DFT results

Compound; Space group; System; Functional; Remark; Result
trigonal BaTiP2S8; P-3; -; PBEsol; without LO-TO splitting; ω_max(Γ) 597 cm^-1
tetragonal Ba3ZnN2O; P4/mmm; -; PBEsol; -; V/N 21.6 Å3/atom
ScAlN2; R-3m; at 7.5 GPa; PBEsol; -; V/N 9.4 Å3/atom
hexagonal Sc3O; P6_322; -; r²SCAN-L; -; mean density of states in a window of roughly ±0.2 eV centred on EF 1.361 states/eV per atom
LaBr2I; R-3m; -; rVV10; -; formation energy per atom -2.03 eV per atom
MgCd3SeTe3; P3m1; -; PBEsol+D3(BJ); -; ΘD (elastic) 159.6 K
trigonal KSnAs; P3m1; -; r2SCAN; without LO-TO splitting; ω_max(Γ) 215 cm^-1
orthorhombic MgZr2In; Fmmm; -; PBEsol; doubtful: the cell and its end members may not have kept one structure; ΔE_mix vs. I4/mmm MgZr3 and I4/mmm MgIn3 -200.9 meV/atom